DFT results

HSE06 predicts that Sn2SiGe5 (Cm) has a ΔH_mix relative to SnSi3 (Imm2) and SnGe3 (Imm2) of 7.863 meV/atom.